DFT results

[r2SCAN+rVV10] NbWO5Cl (P2_1, No. 4): volume = 16.0 Å³/atom